Calculated properties

WPtCd (space group P4/nmm), -3% biaxial strain in the (001) plane / r2SCAN / near-Fermi-level density of states (DOS, window half-width ≈ 0.2 eV): 0.383 states/eV per atom / strain energy Es: 39.38 meV/atom / ⟨σ∥⟩ (tension positive): -12.93 GPa
Mg6SeTe5 (space group R3) / r2SCAN / computed VBM–CBM gap: 2.96 eV